Calculated properties

MgCdAg$_{2}$Sc$_{2}$Te$_{6}$ (P1, triclinic) by DFT-LDA (remark: doubtful: it includes the strain energy of another functional's geometry) → mixing energy relative to MgAgScTe$_{3}$ and CdAgScTe$_{3}$ in the Cm structure 0.283 meV atom⁻¹